Crystal, Space group, System, Functional, Remark, "Eb to the dislocation (Eb > 0 attractive), EF − E_VBM = 0.26 eV [eV]", "Eb to the dislocation (Eb > 0 attractive), EF − E_VBM = 1.22 eV [eV]"
GaAs, F-43m, "O on As's site at the As core of the Frank partial of vacancy type, Burgers vector 1/3⟨111⟩, line along ⟨110⟩, fault plane (111), lowest core structure found, one defect per 16.0 Å of line", HSE06 on r²SCAN geometries, "the same calculation in r2SCAN missed its lab check in Si; the clean core has a lower form, which was corrected for; includes the potential of a charged line, which depends on the cell", 2.10, 1.94